## Ta5W4Ru in P4/mmm, (110) surface, 4.5 Å film
HSE06 results
DOS within ~0.2 eV of E_F: 0.919 states/eV per atom

## TaCo2Ga in Fm-3m, (110) surface, 8.3 Å film
r2SCAN results
DOS within ~0.2 eV of E_F: 0.521 states/eV per atom
near-E_F spin polarization: 7.24 %
maximum local spin moment: 1.069 Bohr magnetons

## Sr2GdO4 in Pbam, (100) surface, 15.3 Å film
PBEsol results
DOS within ~0.2 eV of E_F: 0.575 states/eV per atom
near-E_F spin polarization: 99.96 %
maximum local spin moment: 6.642 Bohr magnetons

## Nb₄SbSe₈ in F-43m, no. 216, (001)-oriented surface, 15.8 Å thick layer
vdW-DF2 results
DOS within ~0.2 eV of E_F: 0.489 states/eV per atom

## RuTa₈ in I4/mmm, no. 139, (110)-oriented surface, 13.8 Å thick layer
HSE06 results
DOS within ~0.2 eV of E_F: 0.711 states/eV per atom

## MgCdSSe in P4/mmm
LDA results
DOS within ~0.2 eV of E_F: 0.117 states/eV per atom

## Ag₃Au in Cmcm, no. 63, (001)-oriented surface, 7.1 Å thick layer
BLYP results
remark: doubtful: the k-mesh, or the interpolation on it, may be too coarse
DOS within ~0.2 eV of E_F: 0.519 states/eV per atom

## Sn₂Si₃C₄Ge in Imm2, no. 44, (010)-oriented surface, 5.1 Å thick layer
r2SCAN results
DOS within ~0.2 eV of E_F: 0.431 states/eV per atom

## AlIn₂Sc₅ in I4/mmm, no. 139, (100)-oriented surface, 11.1 Å thick layer
LDA results
DOS within ~0.2 eV of E_F: 1.451 states/eV per atom

## Mn₃VTe₈ in R-3m, no. 166, two-dimensional crystal, 1L
r2SCAN+rVV10 results
DOS within ~0.2 eV of E_F: 0.440 states/eV per atom
near-E_F spin polarization: 78.21 %
maximum local spin moment: 3.603 Bohr magnetons

## GaAg₂BaGe, slab model of the (100) surface, thickness t ≈ 9 Å (ordered-cell indices), Au substitution at the outermost Ag sites
HSE06 results
remark: doubtful
DOS within ~0.2 eV of E_F: 0.413 states/eV per atom

## ZrYAs in P4/nmm, no. 129, (100)-oriented surface, 10.2 Å thick layer
vdW-DF-cx results
DOS within ~0.2 eV of E_F: 1.077 states/eV per atom